Calculated properties

Compound, Symmetry, Case, Theory, Remark, Surface formation energy [J/m2], experimental value
(11-20) SnPdAg2 surface, P-6m2, 9.0 Å film, HSE06, doubtful: it includes the strain energy of another functional's geometry, 0.53, -
(010) Rb2HOBr surface, P21/m, 4.4 Å film, HSE06, -, 0.18, -
SrAuSbSe3, P21/m, "(010) surface, 4.0 Å film", HSE06, doubtful: it includes the strain energy of another functional's geometry, 0.24, -
MgYPdAu, F-43m, "(110) surface, 11.9 Å film", r2SCAN, -, 1.05, -
(10-11) Mo6V surface, R-3m, 7.5 Å film, HSE06, doubtful: it includes the strain energy of another functional's geometry, 3.55, -
LaCuCoP2, I-4m2, "(100) surface, 7.9 Å film", PBEsol, -, 1.28, -
(010) In2GeTe6 surface, C2/c, 13.4 Å film, HSE06, doubtful: it includes the strain energy of another functional's geometry, 0.27, -
(001) Ag8Cr surface, I4/mmm, 6.1 Å film, PET-OMat-S (machine-learned potential), -, 0.88, -
(001) MoTa3 surface, P21/m, 11.0 Å film, rev-vdW-DF2, doubtful: it includes the strain energy of another functional's geometry, 3.09, -
(001) MoLuO4Cl surface, P-1, 13.0 Å film, HSE06, -, 0.26, -
Co5CuGa4, P4/mmm, "(110) surface, 4.0 Å film", PBEsol, -, 1.79, -
Nb2W2Mo3, C2/m, "(100) surface, 5.0 Å film", PET-OMat-S (machine-learned potential), -, 2.85, -
(001) Nb2Hf2C3 surface, C2/m, 16.0 Å film, PET-OMat-S (machine-learned potential), -, 1.94, -
(11-20) CdPb4STe4 surface, R-3m, 8.8 Å film, HSE06, -, 0.15, -
(11-20) RhCsSe2 surface, P-3m1, 11.6 Å film, rev-vdW-DF2, doubtful: it includes the strain energy of another functional's geometry, 0.57, -
(010) Bi2SnBa surface, Cmcm, 12.3 Å film, MACE-MPA-0 (machine-learned potential), -, 0.37, -
Hf8Sn, I4/mmm, "(101) surface, 7.8 Å film", r²SCAN+SOC, doubtful: it includes the strain energy of another functional's geometry, 2.10, -
(101) NiMg5 surface, P4/mmm, 9.0 Å film, r²SCAN+rVV10, -, 1.02, -
IrCo5, Cm, "(010) surface, 6.4 Å film", HSE06, doubtful: it includes the strain energy of another functional's geometry, 1.78, -
(110) Ni2PdCo surface, P4/mmm, 7.3 Å film, PET-OMat-S (machine-learned potential), -, 2.01, -
(010) TiWHf2O8 surface, Imm2, 10.1 Å film, PET-OMat-S (machine-learned potential), -, 0.79, -
(001) Ni3Rh2 surface, Immm, 19.2 Å film, HSE12s, doubtful: it includes the strain energy of another functional's geometry, 0.61, -
(111) bcc Na surface, -, 14.5 Å film, EAM (force field), -, 0.18, "Na (bcc, Im-3m): mean surface energy 0.273 J/m² (polycrystal, ultrasonic measurement)"
(010) SnPb3SSe3 surface, Cm, 4.2 Å film, r2SCAN, -, 0.19, -